Computed values

We ran rev-vdW-DF2 on CHOH(a) → CH(a) + OH(a), RuAl(110), Al/Ru termination and found that its C–O distance in the transition state, breaking bond is 1.76 Å, its magnitude of the imaginary vibrational wavenumber at the saddle point, slab kept rigid is 291 1/cm, its net adsorbate charge at the transition state from Bader analysis is -0.86 e and its ZPE correction to the forward barrier is -0.04 eV.